First-principles data

Crystal; Space group; System; Functional; Result
3R-CuLaO2; -; -; hybrid DFT (HSE06); calculated band gap 3.87 eV
KGaS2; C2/c; no spin; optB86b-vdW; calculated band gap 3.06 eV
monoclinic Ge4Na2O9; C2, #5; -; DFT (r2SCAN); formation energy -1.85 eV/atom
tetragonal GaS4TlZn(001) surface; I-4, #82; -; band alignment in G0W0 (on r2SCAN's bands); "ionisation energy by G0W0 6.07 eV; electron affinity by G0W0 at the most stable face 3.76 eV"